First-principles data

compound & symmetry & method & mean electron mass [m_e] \\
\hline
Sn$_2$InI$_5$ & I4/mcm & HSE06 with spin-orbit coupling where it matters, over all directions & 0.32 \\